DFT results

Formula  Symmetry  System  Method  Surface energy σ [J/m^2]
Dy2CdO2(BH4)2Br2  P-3  (0001) slab  r2SCAN+rVV10  0.12